With r²SCAN+rVV10, we obtain for Sr2Ag2C12Se3 (P3) a density of 4.47 g/cm³, a cohesive energy of 6.30 eV/atom and a states at Fermi level of 0.026 per eV per atom.